First-principles data

crystal	theory	remark	result
Ru monomer on a monolayer of Pd strained pseudomorphically to Mo(110)	transition-state theory on r2SCAN+rVV10	not checked against measurements; the added element's arrangement is assumed; the prefactor is assumed, and may be tenfold off	kex per path, adatom ↔ surface atom (T = 25 °C) 0.00016 s⁻¹; kex per path, adatom ↔ surface atom (T = 100 °C) 0.30 s⁻¹; kex per path, adatom ↔ surface atom (T = 250 °C) 1600 s⁻¹; kex per path, adatom ↔ surface atom (T = 400 °C) 180000 s⁻¹
ruthenium adatom on magnesium (0001)	transition-state theory on r2SCAN+rVV10	this method missed its lab check on barriers; the adatom is metastable, as it's lower once it enters or rearranges the surface; a lower route may have been missed; functionals disagree on its spin; the prefactor is assumed, and may be tenfold off	kex per path, adatom ↔ surface atom (T = 25 °C) 3.1e+09 s⁻¹; kex per path, adatom ↔ surface atom (T = 100 °C) 1.2e+10 s⁻¹; kex per path, adatom ↔ surface atom (T = 250 °C) 5.5e+10 s⁻¹